Relaxed structures from a DFT study of the ligand transfer Cl* + Sn(acac)2 → acac* + SnCl(acac), which hands acac to a top Zn atom (originally bonded to 4 Cl) on δ-ZnCl2(100)

They can include metastable forms and reference structures, such as a clean host or a free molecule. Learned potentials proposed many of the starting structures, and made any amorphous part.

A slab (C10Cl48H14O4SnZn24), relaxed in r2SCAN+rVV10 with the first 25 atoms held:
101
Lattice="14.2558 0 0 6.3256 12.7756 0 0 0 30" pbc="T T F"
Cl 6.195 4.799 6
Cl 2.006 2.344 6.452
Cl 12.91 4.214 7.251
Cl 17.442 6.959 7.283
Cl 15.6 10.086 7.442
Zn 5.166 5.854 7.519
Cl 10.482 6.869 7.508
Cl 8.412 10.094 7.647
Cl 7.174 0.684 7.755
Zn 14.795 3.113 7.762
Cl 14.066 0.387 8.644
Zn 17.054 8.763 8.643
Zn 15.07 12.024 8.582
Zn 12.102 5.801 8.713
Zn 9.831 8.683 8.748
Cl 10.554 0.621 8.873
Cl 4.771 3.65 9.021
Cl 8.427 3.988 9.052
Cl 6.236 7.026 9.148
Cl 18.858 10.069 9.106
Zn 7.963 11.846 9.054
Zn 6.776 2.445 9.185
Cl 13.71 7.322 9.242
Cl 11.514 10.148 9.256
Cl 3.399 0.429 9.473
Zn 18.578 12.212 9.777
Cl 15.349 3.517 9.917
Zn 3.105 2.539 10.23
Zn 7.902 5.889 10.195
Zn 13.234 9.241 10.414
Cl 11.53 4.552 10.54
Cl 16.658 7.607 10.588
Cl 14.601 11.097 10.576
Cl 9.33 7.595 10.694
Cl 7.488 10.678 10.958
Cl 6.32 1.308 11.114
Cl 12.54 0.022 11.954
Cl 7.168 5.08 12.205
Cl 5.594 8.297 12.279
Cl 9.428 2.186 12.4
Cl 3.606 3.032 12.412
Cl 14.618 5.594 12.415
Cl 10.802 11.512 12.446
Zn 17.594 8.222 12.547
Zn 12.428 5.053 12.573
Cl 13.528 8.934 12.665
Zn 8.584 11.289 12.836
Cl 16.662 10.214 13.048
Zn 7.332 1.643 13.112
Cl 1.22 0.405 13.541
Cl 11.009 6.563 13.527
Zn 18.191 11.665 13.834
Cl 12.665 3.194 13.87
Zn 2.797 1.902 14.214
Cl 17.437 6.716 14.249
Cl 8.583 9.483 14.226
Cl 13.834 12.419 14.199
Zn 10.591 2.415 14.325
Zn 6.47 8.646 14.318
Zn 7.626 4.875 14.435
Zn 15.478 5.583 14.527
Zn 12.535 7.975 14.463
Zn 11.717 11.694 14.517
Cl 6.339 2.98 14.672
Cl 5.312 10.429 15.2
Cl 10.951 0.396 15.305
Cl 1.817 3.568 15.473
Cl 9.514 4.097 15.479
Cl 6.774 6.702 15.521
Cl 4.111 0.546 15.555
Cl 11.787 9.739 15.713
Cl 13.826 6.592 15.753
Sn 15.599 9.542 16.657
H 4.02 5.535 16.899
H 6.987 0.931 17.147
O 14.813 11.573 17.242
O 16.555 7.557 17.302
C 17.699 7.368 17.803
C 3.887 5.935 17.908
O 17.175 10.289 17.895
C 7.265 0.583 18.145
C 13.926 11.895 18.082
H 19.455 11.489 18.19
C 4.309 8.383 18.255
O 14.341 8.967 18.286
C 18.257 9.741 18.308
H 8.161 1.137 18.433
H 3.098 5.349 18.382
H 4.819 5.821 18.457
H 5.266 8.079 18.654
H 6.461 0.803 18.845
C 19.24 10.699 18.912
C 13.255 10.993 18.928
C 13.491 9.622 18.985
H 5.91 10.215 19.214
H 12.149 8.023 19.366
H 12.502 11.394 19.591
H 18.78 11.178 19.779
C 12.7 8.774 19.937
H 12.006 9.356 20.539
H 13.388 8.232 20.588

A slab (C10Cl48H14O4SnZn24), relaxed in r2SCAN+rVV10 with the first 25 atoms held:
101
Lattice="14.2558 0 0 6.3256 12.7756 0 0 0 30" pbc="T T F"
Cl 6.195 4.799 6
Cl 2.006 2.344 6.452
Cl 12.91 4.214 7.251
Cl 17.442 6.959 7.283
Cl 15.6 10.086 7.442
Zn 5.166 5.854 7.519
Cl 10.482 6.869 7.508
Cl 8.412 10.094 7.647
Cl 7.174 0.684 7.755
Zn 14.795 3.113 7.762
Cl 14.066 0.387 8.644
Zn 17.054 8.763 8.643
Zn 15.07 12.024 8.582
Zn 12.102 5.801 8.713
Zn 9.831 8.683 8.748
Cl 10.554 0.621 8.873
Cl 4.771 3.65 9.021
Cl 8.427 3.988 9.052
Cl 6.236 7.026 9.148
Cl 18.858 10.069 9.106
Zn 7.963 11.846 9.054
Zn 6.776 2.445 9.185
Cl 13.71 7.322 9.242
Cl 11.514 10.148 9.256
Cl 3.399 0.429 9.473
Zn 18.576 12.21 9.775
Cl 15.349 3.516 9.914
Zn 3.106 2.537 10.228
Zn 7.905 5.892 10.192
Zn 13.238 9.246 10.41
Cl 11.51 4.553 10.536
Cl 16.658 7.609 10.592
Cl 14.634 11.081 10.58
Cl 9.342 7.588 10.697
Cl 7.505 10.673 10.956
Cl 6.306 1.298 11.097
Cl 18.825 12.738 11.974
Cl 7.145 5.101 12.2
Cl 5.579 8.336 12.292
Cl 9.402 2.217 12.383
Cl 3.587 3.023 12.416
Cl 14.581 5.598 12.38
Cl 10.812 11.538 12.499
Zn 12.397 5.045 12.572
Zn 17.589 8.18 12.57
Cl 13.496 8.944 12.663
Zn 8.596 11.287 12.84
Zn 7.303 1.671 13.091
Cl 16.626 10.133 13.157
Cl 1.201 0.394 13.532
Cl 11.018 6.547 13.584
Cl 12.641 3.186 13.868
Zn 18.175 11.605 13.864
Zn 2.781 1.88 14.214
Cl 17.467 6.605 14.211
Cl 8.564 9.478 14.221
Cl 13.828 12.444 14.16
Zn 10.558 2.421 14.313
Zn 6.446 8.671 14.339
Zn 7.602 4.889 14.429
Zn 15.474 5.534 14.46
Zn 12.54 7.992 14.482
Cl 6.301 2.999 14.648
Zn 11.735 11.706 14.596
Cl 10.913 0.394 15.282
Cl 5.295 10.428 15.268
Cl 1.763 3.541 15.461
Cl 9.473 4.08 15.486
Cl 6.763 6.711 15.522
Cl 4.091 0.561 15.582
Cl 13.946 6.68 15.745
Cl 11.695 9.711 15.717
Sn 15.219 10.014 16.629
O 16.756 8.418 17.067
H 6.564 1.467 17.201
H 3.897 6.196 17.162
O 13.872 11.742 17.33
O 16.607 11.038 17.89
C 16.811 7.601 18.029
C 14.184 12.766 18.003
C 3.793 6.751 18.097
C 6.777 1.02 18.175
H 4.665 7.405 18.169
O 14.255 9.104 18.304
H 18.616 12.655 18.382
H 5.86 0.531 18.507
C 16.555 12.169 18.489
C 9.125 0.238 18.566
H 7.052 1.808 18.873
H 3.786 6.057 18.935
C 15.807 7.429 19.001
H 9.249 1.159 19.117
C 14.614 8.144 19.072
C 17.842 12.568 19.149
H 12.679 7.49 19.643
H 11.437 0.731 19.693
H 15.967 6.664 19.748
H 18.156 11.774 19.828
C 13.608 7.796 20.129
H 13.378 8.688 20.715
H 13.95 7.002 20.788

A slab (C10Cl48H14O4SnZn24), relaxed in r2SCAN+rVV10 with the first 25 atoms held:
101
Lattice="14.2558 0 0 6.3256 12.7756 0 0 0 30" pbc="T T F"
Cl 6.195 4.799 6
Cl 2.006 2.344 6.452
Cl 12.91 4.214 7.251
Cl 17.442 6.959 7.283
Cl 15.6 10.086 7.442
Zn 5.166 5.854 7.519
Cl 10.482 6.869 7.508
Cl 8.412 10.094 7.647
Cl 7.174 0.684 7.755
Zn 14.795 3.113 7.762
Cl 14.066 0.387 8.644
Zn 17.054 8.763 8.643
Zn 15.07 12.024 8.582
Zn 12.102 5.801 8.713
Zn 9.831 8.683 8.748
Cl 10.554 0.621 8.873
Cl 4.771 3.65 9.021
Cl 8.427 3.988 9.052
Cl 6.236 7.026 9.148
Cl 18.858 10.069 9.106
Zn 7.963 11.846 9.054
Zn 6.776 2.445 9.185
Cl 13.71 7.322 9.242
Cl 11.514 10.148 9.256
Cl 3.399 0.429 9.473
Zn 18.571 12.204 9.764
Cl 15.348 3.516 9.915
Zn 3.106 2.539 10.229
Zn 7.897 5.885 10.203
Zn 13.258 9.261 10.385
Cl 11.504 4.552 10.532
Cl 16.614 7.705 10.641
Cl 14.691 11.068 10.59
Cl 9.34 7.581 10.696
Cl 7.483 10.649 10.93
Cl 6.314 1.296 11.099
Cl 18.726 12.631 11.994
Cl 7.093 5.116 12.199
Cl 5.507 8.413 12.311
Cl 9.406 2.186 12.404
Cl 3.594 3.038 12.409
Cl 14.571 5.611 12.381
Cl 10.774 11.531 12.443
Zn 12.392 5.029 12.569
Zn 17.527 8.202 12.65
Cl 13.458 8.971 12.636
Zn 8.559 11.293 12.81
Zn 7.307 1.664 13.104
Cl 1.16 0.419 13.428
Cl 16.517 10.036 13.515
Cl 11.038 6.554 13.584
Cl 12.635 3.164 13.847
Zn 18.119 11.574 13.933
Cl 13.78 12.408 14.138
Zn 2.727 1.891 14.171
Cl 3.238 6.54 14.215
Cl 8.573 9.488 14.197
Zn 10.546 2.422 14.35
Zn 6.457 8.672 14.335
Zn 7.572 4.886 14.429
Zn 15.47 5.522 14.456
Zn 12.545 8 14.462
Zn 11.664 11.719 14.534
Cl 6.315 2.974 14.671
Cl 10.924 0.405 15.324
Cl 5.357 10.464 15.283
Cl 15.938 3.512 15.44
Cl 9.5 4.158 15.417
Cl 4.024 0.556 15.525
Cl 6.746 6.723 15.514
Cl 14.057 6.83 15.726
Cl 11.756 9.746 15.704
H 15.151 11.244 16.252
O 8.207 0.793 17.348
C 14.909 11.247 17.316
H 12.318 1.666 17.573
H 14.445 10.3 17.584
C 14.031 12.422 17.633
H 15.852 11.363 17.855
Sn 7.747 2.699 18.228
C 12.776 12.201 18.198
O 10.031 2.6 18.327
H 12.483 11.173 18.361
C 5.526 0.429 18.547
O 5.74 1.67 18.455
H 3.418 0.684 18.687
C 12.189 1.719 18.655
H 10.265 11.76 18.865
C 10.723 1.773 18.986
H 12.654 2.65 18.988
C 4.184 0.022 19.088
H 12.699 0.882 19.129
C 10.23 0.95 20.018
O 7.984 1.745 20.131
H 4.193 0.155 20.174
H 10.929 0.277 20.493
C 8.944 1.007 20.55
H 14.097 12.268 21.457
C 8.594 0.155 21.735
H 15.76 12.339 22.089
H 8.229 0.794 22.541

A slab (C5Cl47H7O2Zn24), relaxed in r2SCAN+rVV10 with the first 25 atoms held:
85
Lattice="14.2558 0 0 6.3256 12.7756 0 0 0 30" pbc="T T F"
Cl 6.195 4.799 6
Cl 2.006 2.344 6.452
Cl 12.91 4.214 7.251
Cl 17.442 6.959 7.283
Cl 15.6 10.086 7.442
Zn 5.166 5.854 7.519
Cl 10.482 6.869 7.508
Cl 8.412 10.094 7.647
Cl 7.174 0.684 7.755
Zn 14.795 3.113 7.762
Cl 14.066 0.387 8.644
Zn 17.054 8.763 8.643
Zn 15.07 12.024 8.582
Zn 12.102 5.801 8.713
Zn 9.831 8.683 8.748
Cl 10.554 0.621 8.873
Cl 4.771 3.65 9.021
Cl 8.427 3.988 9.052
Cl 6.236 7.026 9.148
Cl 18.858 10.069 9.106
Zn 7.963 11.846 9.054
Zn 6.776 2.445 9.185
Cl 13.71 7.322 9.242
Cl 11.514 10.148 9.256
Cl 3.399 0.429 9.473
Zn 18.573 12.204 9.76
Cl 15.343 3.497 9.922
Zn 3.107 2.542 10.228
Zn 7.905 5.888 10.192
Cl 11.591 4.411 10.437
Zn 13.198 9.221 10.47
Cl 16.644 7.705 10.649
Cl 14.669 11.015 10.592
Cl 9.318 7.606 10.681
Cl 7.478 10.674 10.95
Cl 6.359 1.314 11.115
Cl 18.718 12.632 11.997
Cl 7.153 5.16 12.226
Cl 14.615 5.643 12.343
Cl 5.53 8.404 12.332
Cl 10.783 11.572 12.35
Cl 9.45 2.308 12.393
Cl 3.647 3.073 12.39
Zn 12.465 4.977 12.46
Zn 17.539 8.209 12.667
Cl 13.149 8.983 12.742
Zn 8.575 11.372 12.797
Zn 7.355 1.761 13.097
Cl 10.938 6.377 13.297
Cl 1.175 0.494 13.404
Cl 16.482 10.04 13.493
Cl 12.73 3.139 13.8
Zn 18.087 11.568 13.921
Cl 13.888 12.497 14.12
Zn 2.75 1.959 14.154
Cl 8.636 9.605 14.241
Zn 10.639 2.465 14.309
Cl 17.455 6.606 14.282
Zn 6.533 8.723 14.319
Zn 7.746 4.936 14.427
Zn 11.789 11.688 14.357
Zn 15.393 5.622 14.469
Zn 12.067 7.993 14.579
Cl 6.399 3.064 14.687
Cl 10.921 0.432 15.315
Cl 5.361 10.479 15.257
Cl 4.102 0.545 15.401
Cl 15.967 3.583 15.415
O 11.965 10.029 15.412
Cl 9.582 4.108 15.529
Cl 6.902 6.784 15.51
Cl 13.899 6.874 15.655
O 10.736 7.619 15.978
C 12.082 10.1 16.722
H 13.832 11.289 16.85
H 12.343 12.212 16.981
C 10.805 8.024 17.167
C 12.823 11.273 17.271
C 11.557 9.154 17.574
H 8.956 7.348 17.929
H 10.264 6.193 18.089
C 10.017 7.252 18.177
H 12.883 11.238 18.356
H 11.67 9.328 18.634
H 10.182 7.596 19.195

A slab (C10Cl48H14O4SnZn24), relaxed in r2SCAN+rVV10 with the first 25 atoms held:
101
Lattice="14.2558 0 0 6.3256 12.7756 0 0 0 30" pbc="T T F"
Cl 6.195 4.799 6
Cl 2.006 2.344 6.452
Cl 12.91 4.214 7.251
Cl 17.442 6.959 7.283
Cl 15.6 10.086 7.442
Zn 5.166 5.854 7.519
Cl 10.482 6.869 7.508
Cl 8.412 10.094 7.647
Cl 7.174 0.684 7.755
Zn 14.795 3.113 7.762
Cl 14.066 0.387 8.644
Zn 17.054 8.763 8.643
Zn 15.07 12.024 8.582
Zn 12.102 5.801 8.713
Zn 9.831 8.683 8.748
Cl 10.554 0.621 8.873
Cl 4.771 3.65 9.021
Cl 8.427 3.988 9.052
Cl 6.236 7.026 9.148
Cl 18.858 10.069 9.106
Zn 7.963 11.846 9.054
Zn 6.776 2.445 9.185
Cl 13.71 7.322 9.242
Cl 11.514 10.148 9.256
Cl 3.399 0.429 9.473
Zn 18.578 12.212 9.776
Cl 15.349 3.517 9.917
Zn 3.105 2.539 10.229
Zn 7.902 5.888 10.195
Zn 13.233 9.24 10.415
Cl 11.53 4.554 10.541
Cl 16.656 7.61 10.589
Cl 14.604 11.093 10.576
Cl 9.33 7.594 10.694
Cl 7.488 10.677 10.957
Cl 6.319 1.306 11.111
Cl 12.535 0.021 11.955
Cl 7.164 5.084 12.206
Cl 5.591 8.302 12.28
Cl 9.424 2.193 12.399
Cl 3.607 3.032 12.411
Cl 14.618 5.594 12.418
Cl 10.803 11.507 12.445
Zn 17.591 8.222 12.55
Zn 12.426 5.055 12.575
Cl 13.525 8.932 12.668
Zn 8.585 11.289 12.835
Zn 7.33 1.645 13.11
Cl 16.658 10.211 13.064
Cl 1.221 0.407 13.535
Cl 11.006 6.565 13.529
Zn 18.191 11.665 13.836
Cl 12.662 3.193 13.869
Zn 2.798 1.901 14.212
Cl 17.437 6.709 14.244
Cl 8.584 9.485 14.227
Cl 13.833 12.418 14.187
Zn 10.589 2.416 14.324
Zn 6.471 8.649 14.318
Zn 7.626 4.875 14.435
Zn 15.477 5.578 14.531
Zn 12.535 7.973 14.47
Zn 11.721 11.689 14.515
Cl 6.337 2.98 14.672
Cl 5.317 10.435 15.2
Cl 10.947 0.398 15.305
Cl 1.82 3.564 15.476
Cl 9.511 4.095 15.483
Cl 6.776 6.704 15.52
Cl 4.112 0.542 15.551
Cl 11.791 9.74 15.721
Cl 13.811 6.57 15.756
Sn 15.576 9.492 16.648
H 4.047 5.517 16.883
H 6.895 0.867 17.168
O 14.78 11.529 17.189
O 16.563 7.518 17.291
C 17.713 7.347 17.785
C 3.923 5.921 17.891
O 17.154 10.265 17.866
C 7.309 0.569 18.134
C 13.97 11.88 18.092
C 4.311 8.376 18.23
H 19.379 11.522 18.185
H 8.232 1.138 18.266
O 14.368 8.948 18.323
C 18.243 9.729 18.278
H 3.148 5.326 18.378
H 4.863 5.822 18.429
H 5.274 8.085 18.625
H 6.605 0.822 18.925
C 19.212 10.701 18.885
C 13.375 11.005 19.019
C 13.599 9.632 19.086
H 5.905 10.238 19.146
H 12.281 8.063 19.643
H 12.692 11.43 19.741
H 18.762 11.133 19.782
C 12.898 8.818 20.134
H 13.643 8.281 20.724
H 12.279 9.425 20.79

A slab (C10Cl48H14O4SnZn24), relaxed in r2SCAN+rVV10 with the first 25 atoms held:
101
Lattice="14.2558 0 0 6.3256 12.7756 0 0 0 30" pbc="T T F"
Cl 6.195 4.799 6
Cl 2.006 2.344 6.452
Cl 12.91 4.214 7.251
Cl 17.442 6.959 7.283
Cl 15.6 10.086 7.442
Zn 5.166 5.854 7.519
Cl 10.482 6.869 7.508
Cl 8.412 10.094 7.647
Cl 7.174 0.684 7.755
Zn 14.795 3.113 7.762
Cl 14.066 0.387 8.644
Zn 17.054 8.763 8.643
Zn 15.07 12.024 8.582
Zn 12.102 5.801 8.713
Zn 9.831 8.683 8.748
Cl 10.554 0.621 8.873
Cl 4.771 3.65 9.021
Cl 8.427 3.988 9.052
Cl 6.236 7.026 9.148
Cl 18.858 10.069 9.106
Zn 7.963 11.846 9.054
Zn 6.776 2.445 9.185
Cl 13.71 7.322 9.242
Cl 11.514 10.148 9.256
Cl 3.399 0.429 9.473
Zn 18.572 12.205 9.763
Cl 15.352 3.519 9.915
Zn 3.107 2.538 10.231
Zn 7.896 5.884 10.201
Zn 13.258 9.261 10.385
Cl 11.509 4.549 10.533
Cl 16.616 7.696 10.636
Cl 14.692 11.067 10.589
Cl 9.337 7.581 10.696
Cl 7.485 10.658 10.937
Cl 6.319 1.295 11.099
Cl 18.748 12.639 11.989
Cl 7.073 5.111 12.187
Cl 5.512 8.411 12.305
Cl 9.418 2.186 12.415
Cl 3.589 3.013 12.42
Cl 14.573 5.609 12.383
Cl 10.766 11.548 12.454
Zn 12.393 5.025 12.572
Zn 17.534 8.195 12.641
Cl 13.462 8.979 12.637
Zn 8.555 11.286 12.824
Zn 7.318 1.656 13.102
Cl 1.16 0.396 13.494
Cl 16.528 10.037 13.492
Cl 11.046 6.564 13.573
Cl 12.636 3.172 13.866
Zn 18.128 11.575 13.918
Cl 13.785 12.4 14.134
Zn 2.74 1.874 14.2
Cl 3.242 6.538 14.21
Cl 8.576 9.468 14.194
Zn 6.456 8.665 14.334
Zn 10.547 2.424 14.374
Zn 7.564 4.888 14.413
Zn 15.476 5.517 14.455
Zn 12.554 8 14.461
Zn 11.668 11.717 14.541
Cl 6.323 2.967 14.668
Cl 10.931 0.394 15.313
Cl 5.355 10.456 15.279
Cl 15.947 3.511 15.45
Cl 9.499 4.188 15.394
Cl 6.73 6.715 15.509
Cl 4.052 0.557 15.562
Cl 14.064 6.829 15.726
Cl 11.76 9.742 15.706
H 15.143 11.085 16.158
C 14.999 11.1 17.24
O 8.289 0.643 17.305
H 12.543 2.27 17.384
H 14.572 10.152 17.56
C 14.141 12.271 17.621
H 15.987 11.232 17.688
H 12.685 0.622 18.043
O 10.18 2.48 18.061
Sn 7.871 2.553 18.193
C 12.388 1.649 18.265
C 12.926 12.043 18.267
H 12.648 11.014 18.445
O 5.902 1.51 18.572
C 5.696 0.267 18.672
H 3.575 0.363 18.727
C 10.944 1.701 18.693
H 13.03 2.005 19.074
H 10.544 11.56 19.247
C 10.704 12.636 19.268
C 10.558 0.901 19.79
O 8.301 1.626 20.068
H 11.318 0.268 20.226
H 4.337 0.214 20.301
C 9.32 0.93 20.421
H 14.603 12.176 21.457
C 9.095 0.098 21.65
H 16.308 12.321 21.951
H 8.773 0.747 22.467

A slab (C10Cl48H14O4SnZn24), relaxed in r2SCAN+rVV10 with the first 25 atoms held:
101
Lattice="14.2558 0 0 6.3256 12.7756 0 0 0 30" pbc="T T F"
Cl 6.195 4.799 6
Cl 2.006 2.344 6.452
Cl 12.91 4.214 7.251
Cl 17.442 6.959 7.283
Cl 15.6 10.086 7.442
Zn 5.166 5.854 7.519
Cl 10.482 6.869 7.508
Cl 8.412 10.094 7.647
Cl 7.174 0.684 7.755
Zn 14.795 3.113 7.762
Cl 14.066 0.387 8.644
Zn 17.054 8.763 8.643
Zn 15.07 12.024 8.582
Zn 12.102 5.801 8.713
Zn 9.831 8.683 8.748
Cl 10.554 0.621 8.873
Cl 4.771 3.65 9.021
Cl 8.427 3.988 9.052
Cl 6.236 7.026 9.148
Cl 18.858 10.069 9.106
Zn 7.963 11.846 9.054
Zn 6.776 2.445 9.185
Cl 13.71 7.322 9.242
Cl 11.514 10.148 9.256
Cl 3.399 0.429 9.473
Zn 18.571 12.204 9.762
Cl 15.353 3.519 9.915
Zn 3.107 2.536 10.232
Zn 7.896 5.884 10.203
Zn 13.258 9.261 10.385
Cl 11.507 4.555 10.536
Cl 16.61 7.708 10.639
Cl 14.69 11.069 10.589
Cl 9.336 7.582 10.696
Cl 7.488 10.658 10.937
Cl 6.324 1.295 11.099
Cl 18.746 12.644 11.988
Cl 7.075 5.12 12.193
Cl 5.508 8.419 12.302
Cl 9.413 2.204 12.414
Cl 3.597 3.011 12.418
Cl 14.576 5.607 12.382
Cl 10.774 11.547 12.452
Zn 12.394 5.032 12.573
Zn 17.53 8.208 12.644
Cl 13.464 8.974 12.636
Zn 8.561 11.292 12.822
Zn 7.315 1.667 13.105
Cl 1.165 0.405 13.481
Cl 16.522 10.047 13.497
Cl 11.043 6.564 13.579
Cl 12.636 3.178 13.867
Zn 18.125 11.584 13.919
Cl 13.79 12.413 14.144
Zn 2.739 1.882 14.199
Cl 17.495 6.547 14.21
Cl 8.577 9.479 14.196
Zn 6.456 8.676 14.328
Zn 10.545 2.439 14.37
Zn 7.565 4.895 14.421
Zn 15.476 5.521 14.455
Zn 12.551 8.005 14.463
Zn 11.674 11.725 14.538
Cl 6.318 2.976 14.67
Cl 10.918 0.405 15.309
Cl 5.355 10.466 15.274
Cl 9.493 4.185 15.413
Cl 15.951 3.517 15.451
Cl 6.73 6.727 15.508
Cl 4.052 0.562 15.558
Cl 14.063 6.833 15.725
Cl 11.761 9.75 15.706
H 15.165 11.117 16.189
O 8.276 0.661 17.341
C 15.005 11.122 17.269
H 12.444 1.451 17.446
H 14.582 10.167 17.574
C 14.13 12.281 17.646
H 15.985 11.258 17.733
Sn 7.816 2.565 18.206
O 10.11 2.561 18.164
C 12.915 12.039 18.278
H 12.667 2.906 18.4
H 10.058 12.138 18.424
C 12.338 1.867 18.45
H 12.647 11.007 18.455
O 5.843 1.492 18.572
C 5.659 0.249 18.67
C 10.888 1.833 18.845
H 12.977 1.312 19.134
C 10.664 12.566 19.227
H 3.806 0.633 19.66
C 10.496 1.031 19.933
H 10.805 11.784 19.976
O 8.201 1.662 20.11
H 11.262 0.44 20.414
C 9.229 1.011 20.511
H 14.504 12.258 21.543
C 8.99 0.185 21.742
H 16.202 12.415 22.058
H 8.656 0.837 22.551

A slab (C5Cl47H7O2Zn24), relaxed in r2SCAN+rVV10 with the first 25 atoms held:
85
Lattice="14.2558 0 0 6.3256 12.7756 0 0 0 30" pbc="T T F"
Cl 6.195 4.799 6
Cl 2.006 2.344 6.452
Cl 12.91 4.214 7.251
Cl 17.442 6.959 7.283
Cl 15.6 10.086 7.442
Zn 5.166 5.854 7.519
Cl 10.482 6.869 7.508
Cl 8.412 10.094 7.647
Cl 7.174 0.684 7.755
Zn 14.795 3.113 7.762
Cl 14.066 0.387 8.644
Zn 17.054 8.763 8.643
Zn 15.07 12.024 8.582
Zn 12.102 5.801 8.713
Zn 9.831 8.683 8.748
Cl 10.554 0.621 8.873
Cl 4.771 3.65 9.021
Cl 8.427 3.988 9.052
Cl 6.236 7.026 9.148
Cl 18.858 10.069 9.106
Zn 7.963 11.846 9.054
Zn 6.776 2.445 9.185
Cl 13.71 7.322 9.242
Cl 11.514 10.148 9.256
Cl 3.399 0.429 9.473
Zn 18.575 12.209 9.766
Cl 15.328 3.484 9.912
Zn 3.107 2.544 10.227
Zn 7.913 5.896 10.183
Zn 13.267 9.275 10.366
Cl 11.48 4.597 10.555
Cl 16.628 7.691 10.634
Cl 14.646 11.119 10.594
Cl 9.353 7.585 10.694
Cl 7.543 10.618 10.928
Cl 6.268 1.312 11.136
Cl 18.789 12.71 11.981
Cl 7.113 5.171 12.19
Cl 14.612 5.527 12.345
Cl 5.458 8.425 12.312
Cl 9.313 2.119 12.442
Cl 3.576 3.197 12.365
Cl 13.716 8.792 12.536
Zn 12.39 5.12 12.573
Zn 17.47 8.287 12.641
Cl 10.917 11.288 12.629
Zn 8.663 11.244 12.796
Zn 7.204 1.597 13.195
Cl 1.297 0.426 13.279
Cl 16.533 10.197 13.426
Cl 11.11 6.718 13.585
Cl 12.595 3.215 13.808
Zn 18.163 11.674 13.919
Zn 2.779 1.955 14.095
Cl 8.56 9.433 14.186
Zn 10.52 2.471 14.306
Cl 17.346 6.751 14.338
Zn 6.427 8.698 14.319
Zn 7.595 4.946 14.408
Zn 15.473 5.454 14.423
Zn 12.795 7.996 14.435
Cl 13.662 12.455 14.409
Cl 6.32 3.082 14.682
Zn 11.562 11.488 14.815
Cl 10.935 0.475 15.347
Cl 5.363 10.518 15.268
Cl 15.94 3.491 15.424
Cl 9.521 4.221 15.42
O 12.714 9.69 15.375
Cl 4.118 0.807 15.451
Cl 6.702 6.75 15.512
Cl 13.893 6.478 15.756
H 15.054 8.83 16.224
H 15.179 10.579 16.219
O 10.51 10.813 16.345
C 13.23 9.908 16.569
C 14.7 9.731 16.722
C 11.066 10.645 17.465
C 12.446 10.352 17.612
H 15.005 9.723 17.766
H 9.335 10.124 18.561
H 12.896 10.441 18.59
C 10.192 10.79 18.67
H 9.798 11.809 18.696
H 10.714 10.572 19.598

A molecule (C5ClH7O2Sn), relaxed in r2SCAN+rVV10:
16
C5ClH7O2Sn
Cl 3.242 0.524 -0.976
Sn 1.882 -1.242 -1.896
O 0.201 0.067 -2.026
C -0.444 0.573 -1.043
C -1.333 1.722 -1.401
C -0.381 0.133 0.282
C 0.344 -0.967 0.748
C 0.248 -1.364 2.188
O 1.109 -1.708 0.038
H -1.926 2.072 -0.56
H -1.99 1.428 -2.221
H -0.71 2.539 -1.772
H -0.983 0.664 1.004
H 1.236 -1.263 2.642
H -0.025 -2.418 2.253
H -0.468 -0.762 2.741

A slab (C10Cl48H14O4SnZn24), relaxed in r2SCAN+rVV10 with the first 25 atoms held:
101
Lattice="14.2558 0 0 6.3256 12.7756 0 0 0 30" pbc="T T F"
Cl 6.195 4.799 6
Cl 2.006 2.344 6.452
Cl 12.91 4.214 7.251
Cl 17.442 6.959 7.283
Cl 15.6 10.086 7.442
Zn 5.166 5.854 7.519
Cl 10.482 6.869 7.508
Cl 8.412 10.094 7.647
Cl 7.174 0.684 7.755
Zn 14.795 3.113 7.762
Cl 14.066 0.387 8.644
Zn 17.054 8.763 8.643
Zn 15.07 12.024 8.582
Zn 12.102 5.801 8.713
Zn 9.831 8.683 8.748
Cl 10.554 0.621 8.873
Cl 4.771 3.65 9.021
Cl 8.427 3.988 9.052
Cl 6.236 7.026 9.148
Cl 18.858 10.069 9.106
Zn 7.963 11.846 9.054
Zn 6.776 2.445 9.185
Cl 13.71 7.322 9.242
Cl 11.514 10.148 9.256
Cl 3.399 0.429 9.473
Zn 18.578 12.212 9.777
Cl 15.349 3.52 9.916
Zn 3.105 2.539 10.229
Zn 7.903 5.889 10.195
Zn 13.234 9.241 10.413
Cl 11.53 4.552 10.54
Cl 16.656 7.61 10.59
Cl 14.605 11.094 10.576
Cl 9.33 7.596 10.694
Cl 7.484 10.681 10.959
Cl 6.32 1.306 11.111
Cl 12.539 0.021 11.955
Cl 7.17 5.085 12.207
Cl 5.588 8.297 12.281
Cl 9.427 2.187 12.401
Cl 3.601 3.023 12.414
Cl 14.615 5.597 12.417
Cl 10.795 11.519 12.448
Zn 12.425 5.053 12.574
Zn 17.589 8.223 12.552
Cl 13.522 8.937 12.666
Zn 8.579 11.287 12.84
Zn 7.331 1.643 13.109
Cl 16.66 10.215 13.059
Cl 11.004 6.562 13.529
Cl 1.213 0.397 13.561
Zn 18.196 11.665 13.837
Cl 12.663 3.196 13.872
Zn 2.79 1.9 14.221
Cl 8.583 9.47 14.214
Cl 13.828 12.417 14.193
Zn 10.59 2.414 14.326
Cl 17.429 6.722 14.258
Zn 6.468 8.641 14.32
Zn 7.626 4.874 14.438
Zn 15.471 5.585 14.53
Zn 12.529 7.977 14.462
Zn 11.711 11.698 14.52
Cl 6.336 2.979 14.666
Cl 5.315 10.427 15.204
Cl 10.953 0.397 15.306
Cl 1.814 3.571 15.477
Cl 9.509 4.091 15.487
Cl 6.766 6.698 15.525
Cl 4.111 0.55 15.562
Cl 11.775 9.74 15.711
Cl 13.82 6.597 15.756
Sn 15.562 9.576 16.656
H 3.986 5.571 16.927
H 7.003 0.999 17.107
O 14.806 11.624 17.226
O 16.524 7.598 17.306
C 17.664 7.41 17.818
C 3.85 5.977 17.933
O 17.151 10.334 17.868
C 7.274 0.656 18.108
C 13.916 11.963 18.056
H 19.416 11.539 18.197
C 4.27 8.427 18.274
O 14.306 9.032 18.298
C 18.223 9.786 18.305
H 8.178 1.201 18.392
H 3.058 5.394 18.406
H 4.779 5.863 18.488
H 5.221 8.124 18.689
H 6.472 0.894 18.804
C 19.196 10.75 18.918
C 13.225 11.075 18.9
C 13.451 9.703 18.977
H 5.864 10.269 19.234
H 12.081 8.13 19.364
H 12.468 11.489 19.551
H 18.725 11.23 19.779
C 12.644 8.874 19.933
H 11.956 9.47 20.528
H 13.32 8.324 20.589
